DFT results

Task: estimate the r2SCAN result for Eu2SF2 (P-3m1, trigonal).
Answer: magnetization 1.63 T